Within harmonic transition-state theory on RPBE//rev-vdW-DF2, ZnI* → Zn* + I* on Cu(111) (remark: no saddle was found on the path) is found to have a log10 of the backward rate constant in site⁻¹ s⁻¹ at 300 °C and unit coverages of 12.7. Al(CH$_{3}$)$_{3}$* → Al(CH$_{3}$)$_{2}$* + CH$_{3}$* over Al-terminated θ-phase CuAl$_{2}$(001), hfac precoverage 2.2 nm⁻² (1.83 nm² cell, hfac: hexafluoroacetylacetonate) was studied in harmonic transition-state theory on rev-vdW-DF2 (remark: this method missed its lab check on clean surfaces' barriers; the layer rearranges into a lower form than its reference; the surface itself rearranges; the layer has a lower arrangement that the search missed; counts from the reactant's rearranged layer; the search may have missed a lower arrangement of the layer), where its log10 of the backward rate constant in site⁻¹ s⁻¹ at 300 °C and unit coverages equals 3.4. the reaction C2H2* → CHC* + H* on Ru/Si-terminated CsCl-type RuSi(110) precovered with 14.4 Si per nm² (0.97 nm² cell) was studied in harmonic transition-state theory on RPBE//rev-vdW-DF2 (remark: an adsorbed state may be short-lived; the surface itself rearranges; the barrier may be too high, as the path starts above the reactants' lowest state; the barrier may be too low, as DFT didn't follow the whole path), where its log10 of the backward rate constant in site⁻¹ s⁻¹ at 300 °C and unit coverages equals 4.1. the reaction TaCp2* → Ta(cyclo[CCHCHCHCH])(Cp)* + H* on N-terminated ε-TaN(10-11) was studied in harmonic transition-state theory on optB88-vdW//rev-vdW-DF2 (remark: the same calculation in rev-vdW-DF2 missed its lab check on barriers; an adsorbate's ring lies on the surface, and has nearly left its metal; the barrier may be too low, as DFT didn't follow the whole path; the barrier may be far too high, as the path may not begin at the reactant's lowest pose), where its log10 of the backward rate constant in site⁻¹ s⁻¹ at 300 °C and unit coverages equals -2.1. CH$_{2}$CHCH(ads) → CHCHCH(ads) + H(ads) on Ni-terminated δ-Ni$_{2}$Si(100) (axes b < a < c), Si-precovered at 15.3 nm⁻² (simulation cell of 1.05 nm² in the surface plane) was studied in harmonic transition-state theory on RPBE//rev-vdW-DF2, where its log10 of the backward rate constant in site⁻¹ s⁻¹ at 300 °C and unit coverages equals 3.0. the reaction SiH3CH3* → CH3* + SiH3* on Si-terminated NiSi2(111) precovered with 9.5 Cl per nm² (1.15 nm² cell) was studied in harmonic transition-state theory on r2SCAN+rVV10//rev-vdW-DF2 (remark: the same calculation in rev-vdW-DF2 missed its lab check on clean surfaces' barriers; the surface itself rearranges; the layer rearranges into a higher form than its reference, and a lower one may exist; the barrier may be too high, as the path starts above the reactants' lowest state), where its log10 of the backward rate constant in site⁻¹ s⁻¹ at 300 °C and unit coverages equals -5.8. the reaction SiH3CH3* → CH3* + SiH3* on Si-terminated IrSi(011) (axes b < a < c) precovered with 5.1 F per nm² (simulation cell of 1.57 nm² in the surface plane) was studied in harmonic transition-state theory on optB88-vdW//rev-vdW-DF2 (remark: the same calculation in rev-vdW-DF2 missed its lab check on clean surfaces' barriers; the barrier may be too high, as the path starts above the reactants' lowest state; the surface itself rearranges; the layer rearranges into a higher form than its reference, and a lower one may exist), where its log10 of the backward rate constant in site⁻¹ s⁻¹ at 300 °C and unit coverages equals -16.5 and its log10(s$_{r}$) at 300 °C, with s$_{r}$ the reactive sticking coefficient without blocking by the layer equals -22.7. the reaction Ru(EtCp)(dmpd)* → Ru(cyclo[C(CH2CH3)CCHCHCH])(dmpd)* + H* on Ru(10-15) (dmpd: 2,4-dimethylpentadienyl) was studied in harmonic transition-state theory on optB88-vdW//rev-vdW-DF2 (remark: the same calculation in rev-vdW-DF2 missed its lab check on barriers; an adsorbate's ring lies on the surface, and has nearly left its metal; the barrier may be far too high, as the path may not begin at the reactant's lowest pose; no saddle, as the path falls straight to the products), where its log10 of the backward rate constant in site⁻¹ s⁻¹ at 300 °C and unit coverages equals -3.0. the reaction Pt(MeCp)* + O* → Pt(cyclo[C(CH2)CHCHCHCH])* + OH* on Pt(111) was studied in harmonic transition-state theory on r2SCAN+rVV10//rev-vdW-DF2 (remark: the same calculation in rev-vdW-DF2 missed its lab check on barriers; an adsorbate's ring lies on the surface, and has nearly left its metal; the barrier may be too low, as DFT didn't follow the whole path), where its log10 of the backward rate constant in site⁻¹ s⁻¹ at 300 °C and unit coverages equals 3.5. Within harmonic transition-state theory on RPBE//rev-vdW-DF2, the reaction Ni(CH2CHCH2)(Cp)* → Ni(cyclo[CCHCHCHCH])(CH2CHCH2)* + H* on Al/Ni-terminated NiAl(110) (remark: an adsorbate's ring lies on the surface, and has nearly left its metal) is found to have a log10 of the backward rate constant in site⁻¹ s⁻¹ at 300 °C and unit coverages of 2.7. the surface step Ti(N(CH$_{3}$)$_{2}$)2(NH$_{3}$)Cl$_{2}$* → Ti(N(CH$_{3}$)$_{2}$)2(NH$_{3}$)Cl* + Cl* on the mixed N/Ti-terminated TiN(100) surface was studied in harmonic transition-state theory on rev-vdW-DF2 (remark: this method missed its lab check on barriers; a lower minimum than the products' lies just after the saddle), where its log10 of the backward rate constant in site⁻¹ s⁻¹ at 300 °C and unit coverages equals 11.3. the Langmuir–Hinshelwood step Si$_{3}$H$_{8}$* + I* → SiH$_{3}$SiH$_{2}$SiH$_{2}$* + HI* on I-precovered (5.2 I per nm²), Si-terminated NbSi$_{2}$(10$\bar{1}$2) (simulation cell of 1.53 nm² in the surface plane) was studied in harmonic transition-state theory on RPBE//rev-vdW-DF2 (remark: the layer rearranges into a higher form than its reference, and a lower one may exist; the barrier may be too high, as the path starts above the reactants' lowest state; the surface itself rearranges), where its log10 of the backward rate constant in site⁻¹ s⁻¹ at 300 °C and unit coverages equals 0.4. the reaction Si2H6* → 2 SiH3* on Si-terminated Mo3Si(110) precovered with 5.9 I per nm² (1.35 nm² cell) was studied in harmonic transition-state theory on rev-vdW-DF2 (remark: this method missed its lab check on clean surfaces' barriers; an adsorbed state may be short-lived; the layer rearranges into a higher form than its reference, and a lower one may exist), where its log10 of the backward rate constant in site⁻¹ s⁻¹ at 300 °C and unit coverages equals 4.5. Within harmonic transition-state theory on r2SCAN+rVV10//rev-vdW-DF2, the reaction H2* → 2 H* on Ir(211) precovered with 2.2 (Cp) per nm² (1.82 nm² cell) (remark: the same calculation in rev-vdW-DF2 missed its lab check on clean surfaces' barriers; the saddle is mainly another motion than the bond's breaking) is found to have a log10 of the backward rate constant in site⁻¹ s⁻¹ at 300 °C and unit coverages of 2.0. the elementary step N$_{2}$H$_{4}$* → 2 NH$_{2}$* over Mo(110) in the presence of 2.3 coadsorbed acac ligands per nm² (1.75 nm² cell, acac: acetylacetonate) was studied in harmonic transition-state theory on rev-vdW-DF2 (remark: this method missed its lab check on clean surfaces' barriers; the layer rearranges into a lower form than its reference; the layer has a lower arrangement that the search missed), where its log10 of the backward rate constant in site⁻¹ s⁻¹ at 300 °C and unit coverages equals -11.1. Within harmonic transition-state theory on RPBE//rev-vdW-DF2, Rh(acac)3* → Rh(CH$_{3}$C(O)CHC(CH$_{2}$)O)(acac)2* + H* on Rh(100) (acac: acetylacetonate) is found to have a log10 of the backward rate constant in site⁻¹ s⁻¹ at 300 °C and unit coverages of 4.6 and a log10 of the reaction probability per incident gas molecule at 300 °C of -19.0. the step NH$_{3}$* + F* → NH$_{2}$* + HF* on Ni$_{2}$Al$_{3}$(10$\bar{1}$1) with Al termination was studied in harmonic transition-state theory on optB88-vdW//rev-vdW-DF2 (remark: the same calculation in rev-vdW-DF2 missed its lab check on barriers), where its log10 of the backward rate constant in site⁻¹ s⁻¹ at 300 °C and unit coverages equals 9.8. the reaction AlH(CH3)2* → AlH(CH3)* + CH3* on Al-terminated RuAl(100) precovered with 1.9 dmbd per nm² (1.61 nm² cell, dmbd: 2,3-dimethylbutadiene) was studied in harmonic transition-state theory on r2SCAN+rVV10//rev-vdW-DF2 (remark: the same calculation in rev-vdW-DF2 missed its lab check on clean surfaces' barriers; the program warned about an electronic state), where its log10 of the backward rate constant in site⁻¹ s⁻¹ at 300 °C and unit coverages equals 5.3. SiH$_{3}$Cl* → SiH$_{3}$* + Cl* over Si-terminated tetragonal MoSi$_{2}$(112) in the presence of 1.8 C$_{6}$H$_{6}$ per nm² (simulation cell of 1.65 nm² in the surface plane) was studied in harmonic transition-state theory on optB88-vdW//rev-vdW-DF2 (remark: the same calculation in rev-vdW-DF2 missed its lab check on clean surfaces' barriers; an adsorbed state may be short-lived), where its log10 of the backward rate constant in site⁻¹ s⁻¹ at 300 °C and unit coverages equals -0.9. Within harmonic transition-state theory on RPBE//rev-vdW-DF2, the reaction CH3* → CH2* + H* on Al/Co-terminated CoAl(110) precovered with 7.7 CH3 per nm² (0.91 nm² cell) is found to have a log10 of the backward rate constant in site⁻¹ s⁻¹ at 300 °C and unit coverages of 9.8. Within harmonic transition-state theory on rev-vdW-DF2, Si$_{3}$H$_{8}$* → SiH$_{3}$SiHSiH$_{3}$* + H* on Ni/Si-terminated NiSi(111) with 0.6 iPr-dad per nm² (1.54 nm² cell, iPr-dad: 1,4-diisopropyl-1,4-diazabutadiene) (remark: this method missed its lab check on clean surfaces' barriers; getting through the layer probably has a higher barrier; no saddle, as the path falls straight to the products) is found to have a log10 of the backward rate constant in site⁻¹ s⁻¹ at 300 °C and unit coverages of 2.2 and a log10(s$_{r}$) at 300 °C, with s$_{r}$ the reactive sticking coefficient without blocking by the layer of 0.0. Within harmonic transition-state theory on optB88-vdW//rev-vdW-DF2, the step NH$_{3}$* + F* → NH$_{2}$* + HF* on Mo$_{5}$Si$_{3}$(110) with Si termination (remark: the same calculation in rev-vdW-DF2 missed its lab check on barriers) is found to have a log10 of the backward rate constant in site⁻¹ s⁻¹ at 300 °C and unit coverages of 7.0. Within harmonic transition-state theory on r2SCAN+rVV10//rev-vdW-DF2, the reaction Al(CH3)* + H* → Al* + CH4* on Al/Cu-terminated η2-CuAl(001) (axes b < c < a) (remark: the same calculation in rev-vdW-DF2 missed its lab check on barriers) is found to have a log10 of the backward rate constant in site⁻¹ s⁻¹ at 300 °C and unit coverages of -0.2.